Cd2 Ge1 P4 Sn1 (Aem2, orthorhombic) was studied in r2SCAN, where its average electron effective mass equals 0.08 m₀.
Within PBEsol, Fe4 In1 Ti1 (F4̄3m, cubic) (+2.4% biaxial strain in the (111) plane) (remark: doubtful) is found to have a volume per atom of 13.2 Å^3/atom.
V4Re3 (I4/mmm) was studied in PBEsol, where its E_f equals -0.29 eV/atom.
Within PET-MAD-S 1.6 (machine-learned potential), K2PdF6 (Fm-3m) is found to have a bulk modulus K of 24 GPa.
alpha-CO (P2₁3, cubic) was studied in rev-vdW-DF2, where its elastic stiffness constant C11 equals 2.57 GPa, its elastic stiffness constant C12 equals 3.89 GPa and its elastic stiffness constant C44 equals 2.45 GPa. Experiment gives CO (P213) a C11 of 2.41 GPa (α, 61 K, ultrasonic) and a C12 of 1.44 GPa (α, 61 K, ultrasonic).
C₂HBr₅ (Pnma, orthorhombic) (at 1.5 GPa) was studied in HSE06+D3(BJ), where its average electron effective mass equals 1.17 m₀.
Sc3Pd2In4 (P-6) was studied in rev-vdW-DF2, where its calculated band gap Eg equals 0.00 eV.
Co3 Fe2 Mn1 Ni2 (P4̄m2, tetragonal) was studied in r2SCAN (remark: not the ground state), where its magnetization M equals 2.00 Bohr magnetons per atom.
Ni3 W4 (P6/mmm, hexagonal) was studied in BEEF-vdW, where its E_f equals 0.09 eV/atom.
Within r2SCAN+D3(BJ), Nb1 Se3 (P2₁/m, monoclinic) (remark: doubtful) is found to have a mean density of states in a window of roughly ±0.4 eV centred on EF of 0.289 states/eV per atom.
Within HSE06, Ge1 Pb2 Te4 Zn1 (Cmmm, orthorhombic) is found to have a calculated band gap Eg of 0.00 eV.
Ru5Pt2Si2Ge2 (P3m1) was studied in r2SCAN, where its volume per atom equals 14.9 Å^3/atom.